Computed values

## Ti2MoMn3 (P4/mmm)
PBEsol results
elastic modulus C13: 124.3 GPa
elastic modulus C33: 412.3 GPa
elastic modulus C44: 69.20 GPa
largest local spin magnetic moment μ_spin: 0.467 μB
Poisson's ratio (Voigt–Reuss–Hill average): 0.316
longitudinal sound speed in the polycrystalline material: 6.711 km s⁻¹

## Hg3Cs2Ge2S8 (P-1), neutral Ge vacancy, relative to the pure elements, supercell of 30 atoms
r2SCAN results
E_form: 2.9 eV

## Co3SrB2 (P6/mmm), neutral Co vacancy, cell size N_atoms = 36
r2SCAN results
mean radial shift ⟨Δr⟩ of the defect's first neighbours (negative if inward): 0.001 Å
largest displacement magnitude among host-lattice atoms: 0.100 Å

## Cu3Ag5 (C2/m), Li dopant on a Cu site (12-fold site), substitution level 1/9
r2SCAN results
lattice constant a: 9.541 Å
b lattice parameter: 2.875 Å
lattice parameter c: 9.250 Å
⟨d⟩ from the doped site to its 12 NNs: 2.694 Å
relative change in mean atomic volume: 0.169 %

## Ni5PdPtCo (P4/mmm)
OFR2 results
net magnetic moment μ: 0.7 μB per atom

## hedyphane (Pb3Ca2As3O12Cl)
r2SCAN results
formation energy: -1.9 eV per atom

## Sn4Ni2Pd (C2/m), (0 0 1) face, 5.1 Å thick layer
LDA results
E_vac − EF: 4.4 eV

## Cd3Zn4S3Te4 (R3m)
r2SCAN results
lattice constant a: 4.235 Å
lattice parameter c: 73.49 Å

## Bi4InTe7 (P-3m1), neutral Te vacancy (site 3 of 4), relative to the pure elements, supercell of 36 atoms
LDA results
remark: doubtful: it includes the strain energy of another functional's geometry
E_form: 1.7 eV

## Ga3InP4 (Amm2)
LDA results
calculated widest DOS gap near the Fermi level EF: 0.982 eV
calculated occupied-unoccupied gap: 0.982 eV

## Mg6Pt2Ag (P-3m1), (10-11) surface, 7.2 Å film
r2SCAN results
density of states within about 0.2 eV of the Fermi energy: 0.401 states/eV per atom

## wolframite InTaO4 (P2/c), Co substituting for Ta, 1 in 4
vdW-DF2 results
net spin magnetization integrated over the cell: 2 μB
largest local spin magnetic moment μ_spin: 0.917 μB